Calculated properties

a zinc adatom on magnesium (0001) was studied in r2SCAN+rVV10, where its d(ad–Mg), shortest, most stable site equals 2.72 Å, its vertical adatom height in the most favourable adsorption site, referenced to the clean surface's outermost atom equals 1.78 Å, its abs(ms) of the adatom from Hirshfeld partitioning, lowest-energy adsorption site equals 0.00 μ_B and its ΔE(hcp − fcc) equals 0.042 eV.